Simulation summary

At the PBE level, LiNbMoO6 (R3) shows a formation energy per atom of -2.31 eV atom⁻¹. At the LDA level, AsNbO4 (P-4m2) (on the lattice of SbNbO4) shows a DOS within ~0.2 eV of E$_{F}$ of 0.054 states/eV per atom. According to PBE+U, triclinic VBiMnO$_{5}$ (P$\bar{1}$) has a formation energy per atom of -2.15 eV atom⁻¹. According to PET-MAD-S 1.6 (machine-learned potential), trigonal AuCu$_{2}$Ag (P3m1) (under biaxial strain of -1.2% in the (10$\bar{1}$0) plane) has a ΔE vs. the undeformed cell of 2.257 meV atom⁻¹ and an avg. in-plane stress (+ = tension) of -2.052 GPa.